| formula | symmetry | case | functional | remark | result | measured |
|---|---|---|---|---|---|---|
| Sr<sub>2</sub>LaMgIr intermetallic | P4/mmm, no. 123 | - | r²SCAN | the magnetic order is undecided | net spin moment 0.1 μB/atom | - |
| HgAsP | R3m | - | r2SCAN+rVV10 | - | bulk modulus B<sub>0</sub> 30 GPa | - |
| Zn2BeTe2Se | Cmc21 | - | r2SCAN+rVV10 | - | theoretical density 5.45 g/cc; energy relative to competing phases 63 meV/atom; cohesive energy (E<sub>coh</sub>) 3.10 eV per atom | - |
| vanadium osmium beryllium boride (VOs<sub>3</sub>BeB<sub>7</sub>) | P6<sub>3</sub>mc, no. 186 | - | r²SCAN | - | line resistivity at 8 nm linewidth and 300 K (square cross-section, r2SCAN) 10.8 μΩ·cm | - |
| Al<sub>8</sub>Si<sub>15</sub>As<sub>9</sub> | P-4m2, no. 115 | - | r²SCAN | - | proportion of the positive part of the thermal expansion coefficient α at room temperature cancelled by phonons with Grüneisen parameter γ < 0, from the r2SCAN functional 31 %; mean linear thermal expansion coefficient at room temperature within the full quasi-harmonic approximation (r2SCAN) 3.6 ppm/K | - |
| scandium aluminum germanide (Sc<sub>3</sub>Al<sub>8</sub>Ge) | C2/m, no. 12 | - | r²SCAN | - | net spin moment 0.0 μB/atom | - |
| sodium platinum oxide (Na<sub>2</sub>PtO<sub>2</sub>) | Immm, no. 71 | - | r²SCAN | - | calculated VBM–CBM gap 2.0 eV | - |
| CoNi intermetallic | Pm-3m, no. 221 | - | r²SCAN | - | formation energy per atom 0.1 eV per atom | - |
| iridium gallium silicide (IrGaSi<sub>6</sub>) | R-3, no. 148 | (02-21) surface | r²SCAN | - | surface energy σ 1.2 J m-2 | - |
| K2CuAuS4 | Amm2 | - | r²SCAN | - | shear modulus 8 GPa; Young's modulus E 21 GPa | - |
| YScTe<sub>2</sub>Se<sub>2</sub> | P2<sub>1</sub>/c, no. 14 | temperature: 600, bands: hse06, carriers: electrons, doping: 19 | phonons at Γ and the response to a field (r2SCAN) | - | static relative permittivity supplied to AMSET 26.7; effective polar-mode energy E<sub>po</sub> 24 meV | - |
| rutile RuO<sub>2</sub> | - | - | r²SCAN | - | net spin moment 0.0 μB/atom | - |
| scandium indium selenide (ScInSe<sub>2</sub>) | R-3m, no. 166 | temperature: 600, bands: hse06 | Boltzmann transport with scattering in proportion to the density of states (r2SCAN's bands fitted to HSE06's, with spin-orbit coupling) | - | S (undoped, T = 600 K, τ⁻¹ ∝ DOS) 391 uV/K | - |
| Cs<sub>2</sub>TlAsTe<sub>3</sub> | P2<sub>1</sub>3, no. 198 | temperature: 300 | r2SCAN+rVV10 | - | lattice thermal conductivity along the c axis at room temperature (BTE, r2SCAN) 0.21 W/(m K) | - |
| sodium lead nickel oxide (Na<sub>2</sub>PbNiO<sub>4</sub>) | C2/c, no. 15 | - | r2SCAN+U | - | formation energy per atom -1.5 eV per atom | - |
| VCr2MnAl | R3m | (0001) surface | r²SCAN | may be polar | surface energy σ 2.4 J m-2 | - |
| Zn<sub>5</sub>Ga<sub>12</sub>O<sub>2</sub>N<sub>14</sub> | Pnnm, no. 58 | (031) surface | r²SCAN | - | surface energy σ 1.4 J m-2 | - |
| Cu<sub>2</sub>CdSiS<sub>4</sub> | P-42m, no. 111 | temperature: 600, bands: hse06, doping: 21 | Boltzmann transport at a constant relaxation time (r2SCAN's bands fitted to HSE06's, with spin-orbit coupling) | - | peak thermoelectric power factor (PF) for holes at 600 K with a constant relaxation time of 10 fs 20.8 μW/(cm K²); (S²σ)_max for hole doping along the highest-PF axis (CRTA, τ = 10 fs, T = 600 K) 22.3 μW/(cm K²); ratio of the maximum p-type power factor along the best axis to the worst-axis power factor at the same carrier concentration and 600 K 1.2 | - |
| ordered Ta<sub>0.5</sub>Nb<sub>0.5</sub>O<sub>2</sub> | C2/m, no. 12 | - | r²SCAN | - | atomic volume 14 Å³/atom | - |
| SrFe2O4 | Pnma | - | r2SCAN+U | - | theoretical density 5.49 g/cc; energy relative to competing phases 43 meV/atom | - |
| tungsten germanide (WGe<sub>2</sub>) | P6<sub>2</sub>22, no. 180 | - | r²SCAN | - | bulk modulus B<sub>0</sub> 189 GPa | - |
| ordered Hf<sub>2</sub>Ni<sub>2</sub>GaSb<sub>0.5</sub>As<sub>0.5</sub> | Pm, no. 6 | - | r²SCAN | - | shear modulus 71 GPa; Young's modulus E 185 GPa | - |
| CaPrNiAlO<sub>6</sub> | R3, no. 146 | - | a learned potential, on a structure that the potential relaxed and DFT didn't | - | V<sub>MLIP</sub> (MLIP-relaxed geometry, not DFT-relaxed) 10.21 Å³/atom; MLIP formation energy (MLIP-relaxed structure, no DFT relaxation) -2.765 eV per atom; ΔE<sub>MLIP</sub> vs. competing phases (MLIP-relaxed, not DFT-relaxed) 43 meV/atom | - |
| pyrope (Mg<sub>3</sub>Al<sub>2</sub>Si<sub>3</sub>O<sub>12</sub>) | - | - | r²SCAN | - | bulk modulus B<sub>0</sub> 175 GPa | bulk modulus 173 GPa (pyrope garnet, adiabatic) |
| K<sub>2</sub>Be<sub>2</sub>Si<sub>3</sub>O<sub>9</sub> | P2<sub>1</sub>/c, no. 14 | (100) surface | r²SCAN | - | VBM depth below vacuum 5.8 eV | - |
| AgMnF6 | P-1, triclinic | - | Boltzmann equation in r2SCAN+U | - | κ<sub>C</sub>/(κ<sub>P</sub> + κ<sub>C</sub>) at room temperature (r2SCAN+U phonon BTE) 10.46 %; mean relative phonon linewidth at room temperature (r2SCAN+U) 4.0 % | - |
| yttrium thorium hydride (YTh<sub>2</sub>H<sub>6</sub>) | Immm, no. 71 | spin-orbit: if heavy | the bands' velocities (r2SCAN, with PBEsol's spin-orbit correction) | - | plasma energy ħω_p (r2SCAN) 3.50 eV | - |
| Sc<sub>2</sub>SbTe | P6<sub>3</sub>/mmc, no. 194 | (10-10) surface | r2SCAN+rVV10 | - | surface energy σ 0.9 J m-2 | - |
| chalcopyrite CuGaTe<sub>2</sub> | - | - | strained cells' stresses (r2SCAN+rVV10) | - | longitudinal (P-wave) modulus fed into AMSET 96 GPa | - |
| molybdenum rhenium boride (MoRe<sub>5</sub>B<sub>2</sub>) | Amm2, no. 38 | - | r²SCAN | - | shear modulus 176 GPa; Young's modulus E 456 GPa | - |
| marcasite-type FeP2 | Pnnm | - | r²SCAN | - | shear modulus 170 GPa; Young's modulus E 392 GPa | - |
| Sr<sub>3</sub>BiGaHf<sub>4</sub>Ge<sub>3</sub>O<sub>20</sub> | C2, no. 5 | - | HSE06 | - | calculated VBM–CBM gap 5.1 eV | - |